Simulation summary

LC-ωPBE-D3(BJ)/SMD//B3LYP-D4 with no outer waters run on the aqueous conversion of [TiO(C2H2O4)(H2O)4]²⁺ (distorted octahedral, singlet, ligand bound by 1 carboxyl O, protonated at carboxyl O ×2) to [Ti(C2HO4)(OH)(H2O)3]²⁺ (octahedral, singlet, ligand bound by 2 carboxyl O, protonated at carboxyl O), balanced by liquid water; ligand, in any protonation state: oxalate (remark: not checked against measurements) finished: standard Gibbs energy change at 25 °C = 11.2 kJ/mol